amorphous InGaZnO4 cooled from the melt at 270 K/ps, O atom (bonded to 1 In, 1 Ga and 1 Zn; 3.44 Å from the defect) at an O vacancy (charge +2; the missing O was bonded to 3 In and 1 Zn; nearest metals In at 1.8 Å, Zn at 2.2 Å, In at 2.4 Å, In at 2.6 Å and Zn at 3.3 Å); LAK on r2SCAN geometries (remark: such values missed their lab check; a learned potential made the glass; includes a lasting rearrangement of the glass); quadrupole coupling C_Q of ¹⁷O: 4.81 MHz